Computed values

TASK run on an As vacancy near the interface of HfO2 on GaAs(110), 7.1 Å into the GaAs from interface 1, the upper (110) face of GaAs against HfO2, at a site bonded to 4 Ga (remark: one site in one model; shallow levels aren't counted; the defect moves or rebonds away from this site) finished: stable charge state at the VBM of GaAs = 1 e, stable charge state for the Fermi level at the GaAs conduction band minimum = -3 e
HSE06 run on an As vacancy with added O near the interface of Al2O3 on Ga-terminated GaAs(001), 1.7 Å into the GaAs from interface 1, the upper cation-terminated (001) face of GaAs against Al2O3 (remark: one site in one model; shallow levels aren't counted) finished: stable charge state at the VBM of GaAs = 1 e, stable charge state for the Fermi level at the GaAs conduction band minimum = -1 e